{"compound": "AgMgGaTe3", "space_group": "Cm", "method": "DFT-HSE06", "computed band gap [eV]": 1.0}